DFT results

Q: What does r2SCAN+U give for rhombohedral GaMoO<sub>3</sub> [#148]?
A: The magnetic moment is 0.00 μ_B/atom.

Task: estimate the DFT-PBE result for tetragonal Ti<sub>2</sub>OsCu<sub>2</sub> [#139].
Answer: magnetic moment 0.00 μ_B/atom

Q: What does r2SCAN+rVV10 give for monoclinic Fe(OH)Cl<sub>2</sub>·H<sub>2</sub>O [#4]?
A: The magnetic moment is 0.00 μ_B/atom.

Task: estimate the r2SCANh result for monoclinic Ra<sub>2</sub>LaBiO<sub>6</sub> [#12].
Answer: calculated minimum direct energy gap 3.69 eV, mass density 8.53 g/cm^3 and decomposition energy (negative if stable) -101 meV atom⁻¹

Q: What does r2SCAN+rVV10 give for rhombohedral LiAg<sub>2</sub>DyCl<sub>6</sub> [#146]?
A: The volume per atom is 23.3 Å³/atom.

Q: What does r2SCAN+U give for VO2 [Pmn21]?
A: The largest atomic magnetic moment is 0.82 μ_B and the magnetic polarization J is 0.39 T.

As measured, Sb (amorphous, IV, explosive) has a formation enthalpy of 2.54 kcal/mol (298 K, relative to crystalline Sb III).
Q: What does DFT-PBE give for Sb [I4/mcm]?
A: The heat of formation is 0.14 eV/atom.

Task: estimate the r2SCAN+U+rVV10 result for monoclinic MnNbI<sub>6</sub> [#5].
Answer: volume per atom 36.9 Å³/atom